Simulation summary

Si(100)-(2×1), with one OH and one H on each dimer, and every OH on the same side of the row, band of the O-H stretch of hydrogen-bonded OH bonded to Si (one mode per cell) at the reacting site before the step O-H* + O-MoO2Cl* → (O)2MoO2* + HCl (earlier: MoO2Cl2 binds at O-H and loses Cl as HCl), 1.2 nm² cell; PBEsol (remark: another conformer than in r2SCAN+rVV10); harmonic wavenumber: 3246 cm-1
α-Al2O3 (R-3c), Mn on Al's site, charge 0, spin 2, about C1 symmetry, nucleus: O with 3 Al at 1.83 to 1.97 Å and 1 Mn at 2.07 Å, 2.07 Å from the atom with the most spin; PBEsol on HSE06 geometries; isotropic ¹⁷O hyperfine coupling a: -10.4 MHz; axial ¹⁷O hyperfine coupling b (A∥ = a + 2b): -1.77 MHz; quadrupole coupling eQVzz/h of ¹⁷O: 2.34 MHz; net spin on the atom (in its Voronoi cell): 0.060 electrons
amorphous Ga-Zn mixed oxide with a molar Ga-to-Zn ratio of 1:5, Ga atom (bonded to 4 O at 1.79 to 1.93 Å), pristine, quenched model 7; HSE06 on r²SCAN geometries (remark: such values missed their lab check; a learned potential made the glass); quadrupole coupling C_Q of ⁷¹Ga: -23.8 MHz
wurtzite GaN with 4.17% Li and 4.17% Ta on the cation sublattice, zero stress, one Ga44Li2Ta2N48 SQS supercell, coherent switching path through the planar layered-hexagonal structure; r²SCAN+rVV10 (remark: this method missed its lab check; real films switch at far lower fields); intrinsic coercive field from the path's steepest slope (forward): 33.6 MV/cm; intrinsic coercive field from the path's steepest slope (backward): 31.5 MV/cm
4H-SiC (P63mc), interstitial Au, 4H polytype, charge +2, spin 1/2, about Cs symmetry, nucleus: C with 3 Si at 1.82 to 1.83 Å and 1 Au at 2.04 Å, 3.63 Å from the atom with the most spin; PBEsol on HSE06 geometries; isotropic ¹³C hyperfine coupling a: 2.49 MHz; axial ¹³C hyperfine coupling b (A∥ = a + 2b): 8.11 MHz; net spin on the atom (in its Voronoi cell): 0.083 electrons
Al(CH3)3 adsorbate on Ru(10-15) precovered with acetylacetonate (acac) at an areal density of 1.8 nm⁻², 1.69 nm² cell, acac: acetylacetonate; r²SCAN+rVV10//rev-vdW-DF2 (remark: the same calculation in rev-vdW-DF2 missed its lab check on clean surfaces; an adsorbed state may be short-lived; it may split as it lands; the clean surface's cell may differ in width); change in adsorption energy from the clean surface (positive if weaker): -0.02 eV
non-crystalline ZrSiO4, reaction Si-O + NH3 → Si-NH2 + H-O of one molecule with one Si-O bond, at one 1.68 Å bond selected for low product energy, attacked Si coordinated by 4 O, leaving O by 1 Si and 2 Zr, its other bonds at 101° and 129° to the breaking bond; r²SCAN on r²SCAN+rVV10 geometries (remark: not checked against measurements; a learned potential made the glass; other bonds change too; the search is unsure in glasses with a metal); energy of the molecule beside the bond before it reacts (relative to the free gas and the empty glass): -0.95 eV
gaseous HfCl2(OMe)2, name: dichlorodimethoxohafnium; binary-encounter-Bethe (BEB) theory on G0W0 levels//ωB97X-D3(BJ) (remark: not checked against measurements); total electron-impact ionization cross section at 12 eV: 0.284 Å²; total electron-impact ionization cross section at 15 eV: 2.70 Å²; total electron-impact ionization cross section at 20 eV: 7.25 Å²; total electron-impact ionization cross section at 30 eV: 13.7 Å²; total electron-impact ionization cross section at 50 eV: 19.1 Å²; total electron-impact ionization cross section at 70 eV: 20.3 Å²
a free-standing (010) film of 6 cation layers cut from polar orthorhombic (Pmn21) HfO2, indexed on a 3.4 × 5.1 × 3.8 Å cell, with 1 H2O taken up on each face per 26 Å² cell; r²SCAN+rVV10 (remark: this method missed its lab check); surface energy (mean of both faces, relative to the crystal and free H2O at 0 K): 0.55 J/m²; energy change from the bare film (per H2O taken up, negative if favorable): -1.226 eV
bare Rh(111), C atom (bonded to 3 C, and to Rh of the surface) of intact adsorbed Ru(EtCp)2, coverage 1.01 per nm²; r²SCAN+rVV10 (remark: partly dissociated, with a bond stretched by over 18%); shortest bond length C-C: 1.43 Å; longest bond length C-C: 1.51 Å; bond length C-Rh (to the surface): 2.19 Å; height above the adsorbate-free surface's top heavy atom: 2.2 Å
a-InGaZnO4 (low density, 4.75 g/cc), In atom (neighbours O at 2.10, 2.20, 2.21 and 2.22 Å; nearest metal Ga at 3.07 Å; 3.54 Å from the defect) with the most spin in its sphere at interstitial H (charge 0; as a hydroxyl; nearest metals Ga at 2.4 Å, Zn at 2.6 Å, In at 2.7 Å, Ga at 3.2 Å and Zn at 3.2 Å); HSE06 on r²SCAN geometries (remark: not checked against measurements; a learned potential made the glass; it may ionize in a larger cell; this method's Ga and In couplings were 30 to 70% too small in two measured radicals; the isotropic part lacks core polarization); isotropic ¹¹⁵In hyperfine coupling: 6527 MHz; principal ¹¹⁵In hyperfine value (smallest in size): 6433 MHz; principal ¹¹⁵In hyperfine value (middle in size): 6437 MHz; principal ¹¹⁵In hyperfine value (largest in size): 6712 MHz
Sn–O bond cleavage in Sn(OH)2F-OSn(OH)3 (a cluster model of SnO2) by HF2⁻ in aqueous solution, 3 extra explicit H2O, [etchant] = 1 M, incoming ligand coordinates to the metal first; r²SCAN-D4/SMD//B3LYP-D4 (remark: this method missed its lab check; the change with temperature is unreliable; the metal has fewer neighbors than in many solids, so may react far more easily than its film; the metal may hold too few waters; ωB97M-V's barriers on metals are below measured ones; forms with a further bridge, which can be much lower, were left out); log10 of the Eyring rate per bond in s⁻¹ (80 °C, 1 mol/L of etchant): 1.0